Computed values

La₂CoAg₃Si₄ [C222]
functional: GGA-PBEsol
remark: not the ground state
volume: 18 Å³ per atom

PbZn₃Te₄ [P-43m]
functional: HISS+SOC
CBM effective mass: 0.17 mₑ